With rev-vdW-DF2, we obtain for the reaction Rh(EtCp)(CO)2* → Rh(CO)2* + (EtCp)* on Rh(111) precovered with 1.3 (EtCp) per nm² (1.57 nm² surface supercell) (remark: this method missed its lab check on clean surfaces' barriers; only an estimate, as no saddle converged; the clean surface's value is doubtful) an energy of the transition state less that on the clean surface, both relative to the gas of 0.57 eV. Calculations on the surface reaction Si2H6* → SiH3SiH2* + H* over PtSi(011), Si-terminated, axes b < a < c, with a preadsorbed F density of 5.1 per nm² (1.58 nm² surface supercell) with RPBE//rev-vdW-DF2 (remark: it binds differently on the clean surface) yield an energy of the transition state less that on the clean surface, both relative to the gas of 0.44 eV. Calculations on the reaction Si2H6* → 2 SiH3* on Si-terminated CoSi2(111) precovered with 0.7 iPr-dad per nm² (1.49 nm² cell, iPr-dad: 1,4-diisopropyl-1,4-diazabutadiene) with r²SCAN+rVV10//rev-vdW-DF2 (remark: the same calculation in rev-vdW-DF2 missed its lab check on clean surfaces' barriers; the clean surface's cell may differ in width) yield an energy of the transition state less that on the clean surface, both relative to the gas of -0.06 eV. With RPBE//rev-vdW-DF2, we obtain for the splitting of surface-bound Ni(CH2CHCH2)2 into surface-bound Ni(CH2CHCH2)(CH2CHCH) and H on the Al/Ni-terminated (110) face of NiAl already carrying 6.4 CH3 adsorbates per square nanometer (0.94 nm² surface supercell) (remark: the barrier may be far too high, as the path may not begin at the reactant's lowest pose; it binds differently on the clean surface) an energy of the transition state less that on the clean surface, both relative to the gas of 1.47 eV. With r²SCAN+rVV10//rev-vdW-DF2, we obtain for the reaction AlH3(N(CH3)3)* → AlH3* + N(CH3)3* on Al/Sc-terminated Al3Sc(111) precovered with 2.5 Me-amd per nm² (2.03 nm² cell, Me-amd: N,N'-dimethylacetamidinate) (remark: the same calculation in rev-vdW-DF2 missed its lab check on clean surfaces' barriers; the layer rearranges into a higher form than its reference, and a lower one may exist; only an estimate, as no saddle converged; the clean surface's cell may differ in width) an energy of the transition state less that on the clean surface, both relative to the gas of 0.36 eV. Calculations on the reaction Si2Cl6* → 2 SiCl3* on Co/Si-terminated CoSi(100) precovered with 1.9 (Cp) per nm² (1.56 nm² surface supercell) with rev-vdW-DF2 (remark: this method missed its lab check on clean surfaces' barriers; the barrier may be far too high, as the path may not begin at the reactant's lowest pose; the clean surface's value is doubtful; the clean surface's cell may differ in width) yield an energy of the transition state less that on the clean surface, both relative to the gas of 1.01 eV. Calculations on TiCl4(ads) → TiCl3(ads) + Cl(ads) on Al-terminated Al3Ti(110), CH3-precovered at 7.1 nm⁻² (1.4 nm² surface supercell) with r²SCAN+rVV10//rev-vdW-DF2 (remark: the same calculation in rev-vdW-DF2 missed its lab check on clean surfaces' barriers; the layer has a lower arrangement that the search missed; the surface itself rearranges; the layer rearranges into a higher form than its reference, and a lower one may exist; the search may have missed a lower arrangement of the layer; the layer is metastable; getting through the layer probably has a higher barrier; only an estimate, as no saddle converged; it binds differently on the clean surface) yield an energy of the transition state less that on the clean surface, both relative to the gas of 1.71 eV. Calculations on the reaction Mo((CH3)3CN)2(N(CH3)2)2* → Mo((CH3)3CN)(N(CH3)2)2* + (CH3)3CN* on Si-terminated tetragonal MoSi2(112) precovered with 2.4 N(CH3)2 per nm² (1.65 nm² surface supercell) with rev-vdW-DF2 (remark: this method missed its lab check on clean surfaces' barriers; the surface itself rearranges; the layer rearranges into a higher form than its reference, and a lower one may exist; the clean surface was searched harder than the layer; it binds differently on the clean surface; the clean surface's value is doubtful) yield an energy of the transition state less that on the clean surface, both relative to the gas of 1.28 eV. Calculations on the reaction Mo(PhEt)2* → Mo(cyclo[C(CHCH3)CHCHCHCHCH])(PhEt)* + H* on Mo(110) precovered with 9.1 CO per nm² (1.75 nm² cell, PhEt: ethylbenzene) with r²SCAN+rVV10//rev-vdW-DF2 (remark: the same calculation in rev-vdW-DF2 missed its lab check on clean surfaces' barriers; it binds differently on the clean surface) yield an energy of the transition state less that on the clean surface, both relative to the gas of 0.34 eV. Calculations on TaI5(ads) → TaI4(ads) + I(ads) on Si-terminated TaSi2(10-12), CH3-precovered at 6.5 nm⁻² (1.53 nm² surface supercell) with r²SCAN+rVV10//rev-vdW-DF2 (remark: the same calculation in rev-vdW-DF2 missed its lab check on clean surfaces' barriers; the surface itself rearranges; the clean surface was searched harder than the layer; it binds differently on the clean surface; the clean surface's value is doubtful) yield an energy of the transition state less that on the clean surface, both relative to the gas of 1.81 eV. Calculations on the reaction Ir(acac)3* → Ir(acac)2* + acac* on Ir(211) precovered with 1.1 acac per nm² (1.82 nm² cell, acac: acetylacetonate) with r²SCAN+rVV10//rev-vdW-DF2 (remark: the same calculation in rev-vdW-DF2 missed its lab check on clean surfaces' barriers; DFT didn't follow the whole path; the clean surface's value is doubtful; it binds differently on the clean surface) yield an energy of the transition state less that on the clean surface, both relative to the gas of 0.65 eV. With r²SCAN+rVV10//rev-vdW-DF2, we obtain for the reaction Ru(acac)2(CO)2* → Ru(acac)(CO)2* + acac* on Ru(10-15) precovered with 8.9 H per nm² (1.69 nm² cell, acac: acetylacetonate) (remark: the same calculation in rev-vdW-DF2 missed its lab check on clean surfaces' barriers; the barrier may be too high, as the path starts above the reactants' lowest state; the clean surface was searched harder than the layer; DFT didn't follow the whole path; it binds differently on the clean surface; the clean surface's value is doubtful) an energy of the transition state less that on the clean surface, both relative to the gas of 1.44 eV. Calculations on the reaction Ru(acac)2(CO)2* → Ru(acac)2(CO)* + CO* on Al-terminated RuAl(100) precovered with 22.3 Ru per nm² (1.61 nm² cell, acac: acetylacetonate) with rev-vdW-DF2 (remark: this method missed its lab check on clean surfaces' barriers; the program warned about an electronic state; the search may have missed a lower arrangement of the layer; the clean surface was searched harder than the layer; it binds differently on the clean surface) yield an energy of the transition state less that on the clean surface, both relative to the gas of -1.75 eV. Calculations on the reaction SiH3CH3* → CH3* + SiH3* on Si-terminated NbSi2(10-12) precovered with 7.8 CH3O per nm² (1.53 nm² cell) with optB88-vdW//rev-vdW-DF2 (remark: the same calculation in rev-vdW-DF2 missed its lab check on clean surfaces' barriers; the surface itself rearranges; the layer rearranges into a higher form than its reference, and a lower one may exist; the clean surface was searched harder than the layer; only an estimate, as no saddle converged; it binds differently on the clean surface) yield an energy of the transition state less that on the clean surface, both relative to the gas of 1.53 eV. With r²SCAN+rVV10//rev-vdW-DF2, we obtain for SiHCl3* → SiCl3* + H* on Ru/Si-terminated CsCl-type RuSi(110) with 12.3 O/nm² preadsorbed (0.97 nm² surface supercell) (remark: the same calculation in rev-vdW-DF2 missed its lab check on clean surfaces' barriers; the layer has a lower arrangement that the search missed; the barrier may be too high, as the path starts above the reactants' lowest state; the surface itself rearranges; counts from the reactant's rearranged layer; the top may be too high, as its layer is in a higher form than the reactant's; the search may have missed a lower arrangement of the layer; may include a further rebuilding of the surface; the clean surface's value is doubtful) an energy of the transition state less that on the clean surface, both relative to the gas of 1.52 eV. With optB88-vdW//rev-vdW-DF2, we obtain for SiH2Cl2(ads) → SiH2Cl(ads) + Cl(ads) on Si-terminated NiSi2(111), PF3-precovered at 1.7 nm⁻² (1.15 nm² surface supercell) (remark: the same calculation in rev-vdW-DF2 missed its lab check on clean surfaces' barriers; only an estimate, as no saddle converged) an energy of the transition state less that on the clean surface, both relative to the gas of -0.17 eV. With optB88-vdW//rev-vdW-DF2, we obtain for the elementary step SiH2Cl2* → SiHCl2* + H* on the Si termination of Mo3Si(110) at 14.8 nm⁻² F precoverage (1.35 nm² surface supercell) (remark: the same calculation in rev-vdW-DF2 missed its lab check on clean surfaces' barriers; the layer has a lower arrangement that the search missed; the surface itself rearranges; counts from the reactant's rearranged layer; may include a further rebuilding of the surface; it binds differently on the clean surface) an energy of the transition state less that on the clean surface, both relative to the gas of 2.41 eV. With rev-vdW-DF2, we obtain for the reaction Al(N(CH3)2)3* → Al(N(CH3)2)2* + N(CH3)2* on Al-terminated θ-CuAl2(001) precovered with 8.2 Cl per nm² (1.83 nm² surface supercell) (remark: this method missed its lab check on clean surfaces' barriers; the surface itself rearranges; the layer rearranges into a higher form than its reference, and a lower one may exist; getting through the layer probably has a higher barrier; only an estimate, as no saddle converged; it binds differently on the clean surface) an energy of the transition state less that on the clean surface, both relative to the gas of 2.31 eV. Calculations on AlH(CH3)2* → AlH(CH3)* + CH3* on Al3Ta(110) with Al termination and a CH3 precoverage of 8.6 per nm² (1.4 nm² surface supercell) with rev-vdW-DF2 (remark: this method missed its lab check on clean surfaces' barriers; the layer has a lower arrangement that the search missed; the surface itself rearranges; the layer rearranges into a higher form than its reference, and a lower one may exist; only an estimate, as no saddle converged; a reactant or product has no intact minimum; it binds differently on the clean surface) yield an energy of the transition state less that on the clean surface, both relative to the gas of 1.25 eV. Calculations on the reaction Si2H6* + Cl* → SiH3SiH2* + HCl* on Si-terminated MnP-type RhSi(011) (axes b < a < c) precovered with 8.8 Cl per nm² (1.58 nm² surface supercell) with optB88-vdW//rev-vdW-DF2 (remark: the same calculation in rev-vdW-DF2 missed its lab check on clean surfaces' barriers; the clean surface was searched harder than the layer; DFT didn't follow the whole path; it binds differently on the clean surface) yield an energy of the transition state less that on the clean surface, both relative to the gas of 1.03 eV. With optB88-vdW//rev-vdW-DF2, we obtain for the reaction Ni(dmap)2* → Ni(CH3N(CH3)CHCH(CH3)O)(dmap)* + H* on Ni/Si-terminated NiSi(111) precovered with 2.6 Si per nm² (1.54 nm² cell, dmap: 1-dimethylamino-2-propoxide) (remark: the same calculation in rev-vdW-DF2 missed its lab check on clean surfaces' barriers; the clean surface was searched harder than the layer; it binds differently on the clean surface) an energy of the transition state less that on the clean surface, both relative to the gas of 2.84 eV.